DFT results

collision theory for hard spheres 5 Å across run on gas-phase reaction of Rh(CH2CHCH2)(CO) with HBr giving the oxidative-addition product RhH(CH2CHCH2)Br(CO) (remark: not checked against measurements; no saddle was found, and the real rate may be far lower; may be far slower at low pressure) finished: log10 of the upper-bound bimolecular rate constant in cm³/(molecule·s) at 100 °C (high-pressure limit) = -9.5, log10 of the upper-bound bimolecular rate constant in cm³/(molecule·s) at 200 °C (high-pressure limit) = -9.5, log10 of the upper-bound bimolecular rate constant in cm³/(molecule·s) at 300 °C (high-pressure limit) = -9.4, log10 of the upper-bound bimolecular rate constant in cm³/(molecule·s) at 400 °C (high-pressure limit) = -9.4
HISS run on interstitial hydrogen in amorphous indium magnesium zinc oxide (In:Mg:Zn = 3:1:2), site average (remark: a learned potential made the glass; leaves out levels buried in the valence band, so may be too shallow) finished: position of the filled H Kohn–Sham state relative to the CBM at charge -1 = -2.49 eV
BEEF-vdW on rev-vdW-DF2 geometries run on HfO2(001) (monoclinic, clean surface), ordered monolayer of the phosphonic acid C7H9O3P (R-PO(OH)2 → RPO3H* + H*, R = benzyl, H* on a surface anion), 3.79 molecules/nm², 2 per cell (remark: not checked against measurements; the surface may rebuild to a lower form; includes a rearrangement of the surface) finished: reaction energy per molecule relative to the uncoated surface and gas-phase molecules (negative = favorable) = -2.80 eV
HSE06 run on monoclinic ZrO2 (space group P21/c), Si on Zr's site next to Ta on Zr's site, charge 0, spin 1/2, about C1 symmetry, nucleus: Ta with 7 O at 1.95 to 2.27 Å, part of the defect, 3.74 Å from the atom with the most spin (remark: transition-metal guests' couplings missed their lab check; this charge is never the stable one; the PAW potential made test molecules' isotropic parts too large; the isotropic part lacks core polarization; in a test radical the isotropic part was over 25% off the all-electron value) finished: A(¹⁸¹Ta) principal component (smallest in magnitude) = -6.70 MHz, ¹⁸¹Ta principal hyperfine constant of second-largest magnitude = -8.39 MHz, ¹⁸¹Ta hyperfine tensor principal value of largest magnitude = -10.6 MHz
GGA-PBEsol run on NiSi (space group Pnma), randomly placed Zn atoms on Si sites, 6.2 per 100 lattice sites, or 12% of the Si sites (remark: a cell changed shape, which a film might not allow) finished: atomic RMSD from ideal lattice sites = 0.11 Å, peak principal strain w.r.t. the perfect crystal of equal volume, any cell, error up to 2 percentage points = 5.3 %
RPBE//rev-vdW-DF2 run on reaction Ni(dmap)2* → Ni(dmap)* + dmap* on Al/Ni-terminated NiAl(110) precovered with 1.8 CH3CH(CH2)CH3 per nm², 1.64 nm² cell, dmap: 1-dimethylamino-2-propoxide (remark: the path may rise further; any barrier to entering the layer is left out; only an estimate, as no saddle converged; DFT didn't follow the whole path) finished: transition-state energy relative to the gas-phase reactant = 0.23 eV
HSE06 on r2SCAN+rVV10 geometries run on zinc blende GaN with Li on 12.5% of the cation sites and Ta on 12.5% of the cation sites, stress-free, one quasi-random Ga36Li6Ta6N48 cell (remark: not checked against measurements) finished: energy referenced to the wurtzite polymorph = -45.6 meV per formula unit
HSE06 run on α-Al2O3 (space group R-3c, rhombohedral), C_Al–C_Al center, charge +3, spin 1/2, about C1 symmetry, nucleus: O with 3 Al at 1.80 to 1.84 Å, 2.63 Å from the atom with the most spin finished: p contribution to the site's PAW-sphere spin magnetisation = 0.024 electrons
optB86b-vdW on r2SCAN geometries run on Ta4N5 (space group I4/m, tetragonal), Be_Ta (remark: not checked against measurements) finished: defect formation energy of dissolved Be, chemical potentials fixed by bulk Be and bulk Ta = 1.51 eV
HSE06-D3//r2SCAN+rVV10 run on aniline adsorbed on clean InAs(110), molecular adsorption, coverage 0.64 nm⁻² (remark: the same calculation in r2SCAN+rVV10 missed its lab check) finished: energy of adsorption, negative when adsorption is favorable = -1.36 eV
HSE06 on r2SCAN geometries run on amorphous 2:3:1 indium-gallium-zinc oxide, In atom (neighbours O at 2.09, 2.11, 2.16, 2.16 and 2.44 Å; nearest metal Ga at 3.24 Å; 2.3 Å from the defect) at an O vacancy with one H 3.4 Å away (charge 0; as H on metal; the missing O was bonded to 2 In and 2 Ga; the metals nearest to the vacant site are In at 2.2 Å, In at 2.3 Å, Zn at 2.4 Å, In at 2.7 Å and Ga at 3.2 Å) (remark: a learned potential made the glass; this form is never the stable one in HSE06) finished: s-channel spin population in the atom's projector augmented-wave sphere = 0.053 electrons, p spin population ρp inside the atom's PAW sphere = 0.019 electrons, nd↑ − nd↓ in the atom's PAW sphere = 0.005 electrons
transition-state theory on HSE06-D3(BJ)//r2SCAN+rVV10 run on clean AlAs(001)-c(4×4)β surface, reaction H2S(g) → SH* + H* (dissociative adsorption) at the two atoms of one dimer (bare As and bare As), centre dimer within its dimer block, A = 1.28 nm² (remark: r2SCAN+rVV10 missed its lab check on barriers) finished: common logarithm of the reaction rate in s⁻¹ per open site under 1 Torr of reactant gas at 400 °C = -5.7, common logarithm of the reaction rate in s⁻¹ per open site under 1 Torr of reactant gas at 550 °C = -4.0, common logarithm of the reaction rate in s⁻¹ per open site under 1 Torr of reactant gas at 700 °C = -2.9, log10 of the first-order rate constant in s⁻¹ for barrier crossing from the adsorbed state at 400 °C = 0.9, log10 of the first-order rate constant in s⁻¹ for barrier crossing from the adsorbed state at 550 °C = 2.7, log10 of the first-order rate constant in s⁻¹ for barrier crossing from the adsorbed state at 700 °C = 4.0
r2SCAN+rVV10 run on one adsorbed Bi atom on the bare (100) surface of MgO, not reacted with the substrate (remark: this method missed its lab check) finished: energy gain on adsorption of an isolated atom, E(slab) + E(free atom) − E(adatom/slab) = 0.41 eV
HSE06 on r2SCAN+rVV10 geometries run on orthorhombic antipolar Hf0.5Zr0.5O2 (space group No. 61, Pbca) containing aluminum on 6.25% of its cation sites and charge-balancing oxygen vacancies on 1.56% of its O sites, in-plane lattice fixed to the polar phase's (001) plane at +1% biaxial strain, most stable orientation of this phase, one Hf15Zr15Al2O63 special quasirandom structure (remark: not checked against measurements) finished: total energy relative to the ferroelectric orthorhombic (Pca2_1) film = 10.4 meV per formula unit
r2SCAN+rVV10 run on fluorinated (111) surface of bixbyite Y2O3 bearing 3.1 bridging fluorine atoms per square nanometer, etch step *YF2 + *O + HF(g) + HF(g) → *YF2-F + *O-H + HF(g) (HF splitting its H-F bond over YF2 and O, with a second HF as the proton's relay), simulation box with 1.94 nm² in-plane area finished: Y–F distance of the newly created bond at the product geometry = 2.10 Å, O–H distance of the newly created bond at the product geometry = 0.98 Å
r²SCAN run on Si (space group Fd-3m, cubic), interstitial hafnium atom at a pure-edge Lomer dislocation, Burgers vector 1/2⟨110⟩, line along ⟨110⟩, glide plane (001), core structure: 5/7 ring, one defect per 15.4 Å of line (remark: not checked against measurements; the crystal between the cell's cores is strongly sheared) finished: charge transition level ε(+1/0) in the bulk, relative to the VBM = 0.63 eV, charge transition level ε(0/-1) in the bulk, relative to the VBM = 0.72 eV